DFT results

Compound & Space group & System & Theory & Remark & Minimum optical phonon frequency ω$_{min}$ at the Γ point (imaginary modes negative) [1/cm] \\
\hline
CdHgSSe & P3m1 & - & PET-OMAD-S+D3(BJ) (machine-learned potential) & - & 21.85 \\
Zr2SiO3 & P-6m2 & - & MACE-MPA-0 (machine-learned potential) & doubtful: it relaxed to a cell whose proportions differ from the given one's by over 8% & -44.85 \\
orthorhombic In$_3$PAs$_2$ & Cmc2$_1$ & - & GFN1-xTB (tight binding) & - & 25.64 \\
orthorhombic Ge$_5$Si & Imm2 & (001) plane strained biaxially by -0.75% & GFN1-xTB (tight binding) & - & 64.47 \\
rhombohedral Cu$_4$Ni & R$\bar{3}$m & - & EAM (force field) & - & 66.94 \\
monoclinic ordered GeS$_{0.5}$Se$_{1.5}$ & C2 & uniaxial strain ∥ [001]: -0.8% & PET-MAD-S 1.6 (machine-learned potential) & - & 60.50 \\
NiAs-type niobium(II) sulfide & P6$_3$/mmc & (0001) plane strained biaxially by +2% & r²SCAN & - & 146.7 \\
orthorhombic Pt$_3$GeSi & Cmcm & - & MACE-MPA-0 (machine-learned potential) & - & 34.61 \\
cubic perovskite lanthanum aluminium oxide & - & (001) plane strained biaxially by -2% & optB86b-vdW & - & 160.7 \\
Ga2AlP3 & I-4m2 & -2.4% biaxial strain in the (001) plane & GGA-PBE & - & 94.89 \\
cubic CsPbF3 & Pm-3m & -2% biaxial strain in the (001) plane & MACE-MPA-0 (machine-learned potential) & - & -62.99 \\
B20 RuGe & P2$_1$3 & (001) plane strained biaxially by +0.75% & MACE-MPA-0+D3(BJ) (machine-learned potential) & - & 121.6 \\